Simulation summary

| formula | symmetry | system | method | remark | result |
|---|---|---|---|---|---|
| free-standing Hf₀.₅Zr₀.₅O₂ slab (parent phase: tetragonal P42/nmc, orientation: (101), cation layers: 6) | - | indexed on a 3.6 × 3.6 × 5.2 Å cell, Hf and Zr in alternate planes, bare, 2 Sm for Hf and 1 O vacancy per 45 Å² cell, dopants in the outermost cation layer | one-shot HSE06 on r2SCAN+rVV10 orbitals and geometries | not checked against measurements; the doped film is only metastable; the k-mesh can miss a band edge; 4f levels left out | IP (surface near the dopants) 7.65 eV; IE (face away from the dopants) 7.87 eV; EA (surface nearest the dopants) 2.04 eV; E_vac − E_CBM at the far surface 2.26 eV; theoretical band gap (counting any surface states) 5.62 eV |
| tetragonal SrTiO₃ | - | Mn-on-Ti substitution, q = -1, S = 2, approximate C1 symmetry | PBEsol on HSE06 geometries | some of the distortion may be the host's own | summed spin population Σρ(Mn) 3.44 electrons; summed spin population Σρ(O) 0.35 electrons; summed spin population Σρ(Sr) 0.01 electrons; summed spin population Σρ(Ti) 0.20 electrons |
| rutile TiO₂ | - | complex of a Mg-on-Ti substitution and interstitial H, charge state -1 | r2SCAN | such values missed their lab check | initial-state O 1s core-level shift (CLS, binding-energy scale) from pristine bulk for one atom in the shell 2.8 Å from the defect center, higher in value of the shell's 2 site classes 0.00 eV; O 1s XPS binding energy shift from the pristine host (initial-state approximation, one atom 3.0 Å away from the defect center) 0.01 eV; O 1s XPS binding energy shift from the pristine host (initial-state approximation, one atom 3.1 Å away from the defect center) -0.31 eV; O 1s XPS binding energy shift from the pristine host (initial-state approximation, one atom 3.5 Å away from the defect center) -0.03 eV |
| HfZrO₄ | Pc | Fe-on-Hf substitution, polar orthorhombic phase, alternating Hf/Zr (001) layers, charge state +1, S = 5/2, approximately C1 symmetry | HSE06 | a lower, rearranged state exists | summed spin population Σρ(Fe) 3.69 electrons; summed spin population Σρ(Hf) 0.00 electrons; summed spin population Σρ(O) 1.30 electrons; summed spin population Σρ(Zr) 0.01 electrons |
| 4H-SiC | - | complex of antisite Si on the C sublattice and interstitial F, k configuration on the C sublattice, M(q = +3) = 0 μ_B, M(q = +2) = 1 μ_B | HISS + one-dimensional multiphonon theory with HSE06 coupling | one charge is never the lowest (negative U); the repulsion is overstated; such values missed their lab check badly, and real capture can be far faster | hole-capture cross section of the +2 charge state at 300 K, direct multiphonon process 4.5e-21 cm² |
| non-crystalline In-Zn oxide of metal composition In:Zn = 1:1 | - | Zn atom (neighbours O at 1.92, 1.94 and 1.95 Å; H at 1.65 Å; nearest metal In at 2.90 Å; 1.65 Å from the defect) at an O vacancy holding one H (charge +1; as H on metal; the missing O was bonded to 3 In and 1 Zn; nearest metals Zn at 1.8 Å, In at 2.2 Å, In at 2.3 Å, In at 2.8 Å and In at 2.9 Å) | r2SCAN ΔSCF | not checked against measurements; a learned potential made the glass; without the cell's charged background, about 0.2 eV higher per unit of positive charge | Zn 2p binding energy relative to the average for zinc in the defect-free film 0.50 eV |
| non-crystalline Ga-Zn oxide of metal composition Ga:Zn = 5:1 | - | Ga atom (bonded to 4 O; 3.79 Å from the defect) at interstitial H (charge -1; as H on metal; nearest metals Ga at 1.5 Å, Ga at 2.4 Å, Ga at 2.6 Å, Ga at 3.0 Å and Ga at 3.1 Å) | HSE06 on r2SCAN geometries | such values missed their lab check; a learned potential made the glass; usually not the lowest form at this charge | C_Q (e²qQ/h) of ⁷¹Ga 26.7 MHz |
| single Pt adatom on monolayer h-BN under 3% of biaxial tension | - | - | HSE06+D3(BJ)//r2SCAN+rVV10 | the same calculation in r2SCAN+rVV10 missed its lab check on metal adatoms | adatom adsorption energy E_ads (gas-phase atom as zero, negative if bound) -1.690 eV |